Simulation summary

Calculations on a (102)-oriented surface of HgAl2Te4 in I-4 with DFT-r2SCAN yield a surface energy σ of 0.39 J m⁻².